Computed values

[HSE06] PbMnCl5 [No. 15]: largest sphere-integrated Mn moment magnitude = 3.70 μ_B
[HSE06] La2MnCrO6 [P21/c]: largest sphere-integrated Mn moment magnitude = 3.26 μ_B, largest sphere-integrated Cr moment magnitude = 2.45 μ_B
[HSE06] KSrCrBr6 [No. 163]: largest sphere-integrated Cr moment magnitude = 2.94 μ_B
[HSE06] Cu4OF5 [Pmn21]: largest sphere-integrated Cu moment magnitude = 0.78 μ_B, largest sphere-integrated O moment magnitude = 0.27 μ_B